{"compound": "gas-phase reaction Si(vinyl)(OMe)3 → Si(OMe)3 + vinyl", "method": "a collision-limit estimate on CCSD(T)//PBE0-D3(BJ)", "remark": "not checked against measurements", "log10 of an upper bound on the high-pressure rate constant in s⁻¹ at 200 °C": -28.9, "log10 of an upper bound on the high-pressure rate constant in s⁻¹ at 300 °C": -20.5, "log10 of an upper bound on the high-pressure rate constant in s⁻¹ at 400 °C": -14.6}